Compound & Symmetry & Method & Result \\
\hline
Ti2AlSn & I-4m2, tetragonal & r²SCAN & average imaginary part of the interband relative permittivity (800–2500 nm) 27 \\
Sc2MnFeGe2 & Ibam & r²SCAN & ωp 1.65 eV; root mean square (RMS) electron velocity on the Fermi surface 2.27 ×10⁵ m/s; interconnect figure of merit ρλ 46.2 ×10⁻¹⁶ Ω m²; minimum plasma frequency 1.07 eV; maximum plasma energy ħω_p 1.94 eV; ρλ product along the best axis 34.9 ×10⁻¹⁶ Ω m² \\